Ag1 Cs1 Te1 (space group P6_3/mmc) by MVS → CBM effective mass 0.20 m0
Ag1 Mg1 Zn1 (space group I4mm) by DFT (PBEsol) (remark: doubtful) → out-of-plane (c-axis) ρλ product 12.23 10⁻¹⁶ Ω m²
Ir1 Mg1 Rh1 Ti1 (space group F-43m) by DFT (r2SCAN) → near-Fermi-level density of states (DOS, window half-width ≈ 0.2 eV) 0.103 states/eV per atom, direction-averaged ωp 1.650 eV, ρ0λ averaged over transport directions 90.31 10⁻¹⁶ Ω m²
Au2 Mg1 Mn1 N2 Pd4 (space group I4/mmm) by DFT (PBEsol) (remark: not the ground state) → near-Fermi-level density of states (DOS, window half-width ≈ 0.2 eV) 0.351 states/eV per atom, degree of spin polarisation around EF 5.16 %, isotropic shear modulus μ (Hill approximation) 48.86 GPa, isotropic Young's modulus in the Voigt–Reuss–Hill (VRH) scheme 134.3 GPa, second-order elastic constant C11 229.6 GPa, second-order elastic constant C12 198.0 GPa
LiIO3 (space group P63) by DFT (r2SCAN) → calculated smallest direct gap 4.379 eV
Ba2 O6 Pt1 Ti1 (space group Fm-3m) by PET-OMat-S (machine-learned potential) → aggregate compressional wave velocity VP 5.927 km/s, isotropic aggregate VS 3.305 km/s, Debye characteristic temperature from elastic data 462.4 K
Cd2 Hg1 Mg1 Te4 (space group Pm) by PET-OMat-S (machine-learned potential) → B0 34 GPa
Ti4C (space group Pm-3m) by DFT (r2SCAN) → length of lattice vector a 4.223 Å, ρ_calc 4.486 g/cm^3, mean NN distance 2.286 Å, average distance from C to its 6 nearest neighbors 2.112 Å
Al3 Ga2 In1 Sb6 (space group P3m1), -1% biaxial strain parallel to (11-20) by DFT (r2SCAN) → total energy per atom referenced to zero strain 2.125 meV/atom, average in-plane stress (tensile positive) -1.140 GPa
InSe (indium(II) selenide) (space group C2/m), -0.75% biaxial strain parallel to (100) by HSE06+D3 → calculated smallest direct gap 2.067 eV; vs measured: unstrained InSe (rhombohedral, R3m): smallest direct gap 1.35 eV
Au1 Cu3 I4 (space group P-43m) by N12 → ΔHf -0.10 eV atom⁻¹
SrPdO3 (space group P63mc) by TPSSh → calculated band gap 2.69 eV
Mg1 Si1 (space group P2_1/m) by RPA@r²SCAN → ΔHf -0.03 eV atom⁻¹
Au1 B4 Ba2 Rh1 Ru2 (space group C222) by DFT (r2SCAN) → lowest Γ-point phonon frequency excluding acoustic modes (imaginary reported as negative) 74.64 cm-1
Br3 Rb1 V1 (space group P6_3/mmc) by PBEsol+DMFT (remark: not the ground state) → maximum long-time d-shell magnetic moment in the paramagnetic phase 2.966 Bohr magnetons, largest instantaneous d-shell magnetic moment 3.051 Bohr magnetons
HgZn3Se2Te2 (space group Cm) by DFT (PBEsol) (remark: without LO-TO splitting) → highest-frequency Γ mode without LO–TO splitting 211 cm-1